DFT results

Ba4SbPCl2 in No. 10; r2SCAN+rVV10; m*_DOS (electrons) 0.98 m0; N_C (300 K) 2.4e+19 cm^-3; gap to the next-higher conduction band 0.00 eV; hole mass 1.2 m0; m_dh* 2.8 m0; hole effective density of states (Nv) at 300 K 1.2e+20 cm^-3
BaRh2Sn in No. 194; DFT-r2SCAN; resistivity × MFP, worst axis 87.7 ×10⁻¹⁶ Ω m²
Gd2GeO4(CO3) in No. 2; r2SCAN shifted to the HSE06 gap; RI (long-wavelength limit) 1.82; ε_inf 3.29; refractive index at 589 nm 1.84; double refraction at long wavelengths 0.074; birefringence at 589 nm 0.077; ν_d 59
Fe4Ni3Pt4 in Immm; DFT-r2SCAN; PDOS(E_F) of iron 3d orbitals per eV per atom of Fe 0.58; PDOS(E_F) of nickel 3d orbitals per eV per atom of Ni 0.86; PDOS(E_F) of platinum 5d orbitals per eV per atom of Pt 0.30
Li2Mn3GaO8 in No. 12; r2SCAN+U; 3d orbital population per Mn atom (occupied states) 4.8; DOS-weighted average of E − E_VBM over occupied Mn 3d states -4.81 eV; 4s orbital population per Ga atom (occupied states) 0.5; DOS-weighted average of E − E_VBM over occupied Ga 4s states -6.93 eV; 4p orbital population per Ga atom (occupied states) 0.7; DOS-weighted average of E − E_VBM over occupied Ga 4p states -5.39 eV
SrNb3O7N in Cm; DFT-HSE06; computed band-gap energy 2.74 eV
EuHg2In in No. 225, 151Eu Mössbauer spectrum; DFT-r2SCAN; δ_IS (Eu, rel. to EuF3) -9.9 mm/s; e²qQ for Eu 0.05 mm/s
AcHAt2 in No. 160; r2SCAN+rVV10 shifted to the HSE06 gap; RI (long-wavelength limit) 2.29; ε_inf 5.24; refractive index at 589 nm 2.40; double refraction at long wavelengths 0.029; birefringence at 589 nm 0.030; ν_d 16